Calculated properties

Task: estimate the r2SCAN meta-GGA result for Dy2Fe12Al5 (space group R3m).
Answer: heat of formation -0.2 eV per atom

Q: What does HSE06 hybrid DFT give for monoclinic SrCaMgB2O6 (space group #8)?
A: The heat of formation is -2.9 eV per atom.